Computed values

GaSb3(PO4)6 in R3 was studied in r²SCAN, where its elastic stiffness constant C15 equals -3.1 GPa.
Within r²SCAN, Ca(OH)Cl in P63mc is found to have a frequency of the highest phonon mode of 3754 cm^-1, a frequency of the uppermost LO branch as q → 0 of 3754 cm^-1, a centroid of the phonon DOS of 588 cm^-1, a θ_D (from mean phonon frequency) of 1127 K, a widest gap in the phonon density of states of 3007 cm^-1 and a ZPE of 109.3 meV/atom.
Within r2SCAN+rVV10, ZnIr2Te4 in Fd-3m is found to have a frequency of the highest phonon mode of 209 cm^-1, a centroid of the phonon DOS of 144 cm^-1, a θ_D (from mean phonon frequency) of 277 K, a widest gap in the phonon density of states of 0 cm^-1, a ZPE of 26.8 meV/atom and a mass-specific isochoric heat capacity at 298 K of 0.174 J/(g K).
SrBr2·6H2O in P321 was studied in r2SCAN+rVV10 and r2SCAN, where its maximum longitudinal piezoelectric stress coefficient equals 0.01 C/m², its max. longitudinal piezo coefficient d equals 0.3 pC/N, its max. piezo charge constant d (shear mode) equals 3.0 pC/N, its absolute value of the hydrostatic piezoelectric modulus d_h equals 0.0 pC/N, its maximum g_33 over all directions equals 6.3 mV m/N and its largest electromechanical coupling k_t² equals 0.0 %.